Simulation summary

IrRhNiAl3 (P3m1, #156), substitutional Si on the Al site (SiAl) (next to 3 Ir, 2 Ni and 3 Rh), sublattice concentration 1/18
functional: PBEsol
substitution energy: 0.56 eV

Hf2TiInN (P4/mmm, #123), substitutional Mo on the Ti site (MoTi), sublattice concentration 1/6
functional: r2SCAN+SOC
substitution energy: 1.16 eV

Sr2Au3AgAl4 (C222, #21), substitutional Ga on the Al site (GaAl) (site 3 of 3), sublattice concentration 1/12
functional: r2SCAN
substitution energy: -0.05 eV

Cd5S3Se2 (Immm, #71), substitutional Bi on the S site (BiS) (site 1 of 2), sublattice concentration 1/9
functional: HSE06
remark: doubtful: it includes the strain energy of another functional's geometry
substitution energy: 3.01 eV